Computed values

At the HSE06 level, tetragonal Cu2S shows a theoretical direct band gap of 1.89 eV. As measured, Cu2S (γ (chalcocite), P21/c) has a smallest direct gap of 1.7 eV (film, 300 K, transmission and reflection).
At the r²SCAN level, LiZn2AlS4 (P-42m) shows a net magnetization of 0.00 μB per atom.